At the vdW-DF-cx level, HfNbSn (space group I4/mmm) shows a calculated E_gap of 0.00 eV.
At the SCAN+rVV10 level, the (001) surface of ScSbO4 (space group P21/c) (7.9 Å film) shows an IP of 7.07 eV.
According to WC, the neutral point defect V_Ag (6-fold site) in LaAg5 (space group F-43m, No. 216) (lanthanum-rich, 24 atoms/cell) (remark: doubtful: it includes the strain energy of another functional's geometry) has a defect formation energy of 0.94 eV.
At the PBEsol level, Ti5NbC2 (space group Pm) shows a V/N of 14.3 Å³ per atom.
According to HSE06+BSE, a (010)-oriented ordered GeS0.5Te0.5 surface (space group P2_1/m, No. 11) (4.0-Å-thick slab) has a binding energy Eb of the lowest-energy direct exciton of 0.488 eV.
According to mBEEF, Ag3Al (space group C2/c) has a calculated E_gap of 0.00 eV.
At the r2SCAN level, the (110) surface of Rh3Pd (space group P4/mmm) (7.6 Å film) shows a work function φ of 5.09 eV.
At the PBEsol level, the point defect Sr_V in Cu3Au-type VPt3 (substitution level 1/8) (remark: doubtful) shows a total spin magnetic moment of the cell of 7.218 μB.